According to RPBE//r2SCAN+rVV10, the reaction N-H* + SiH2Me2 → N-SiHMe2* + H2 (first ligand exchange) on β-Si$_{3}$N$_{4}$(0001) surface with 6.0 NH$_{2}$/nm² and 6.0 NH/nm² (simulation cell of area 1.50 nm²) (remark: not checked against measurements) has an energy change on reactant adsorption (adsorbed minus separated) of 0.18 eV, an energy of the separated products relative to the separated reactants of -0.04 eV, a reaction energy from separated reactants to separated products at the most favorable site found of -0.14 eV, a ΔE (separated reactants → adsorbed products, before desorption) of -0.02 eV and an energy required to desorb the gaseous product of -0.02 eV.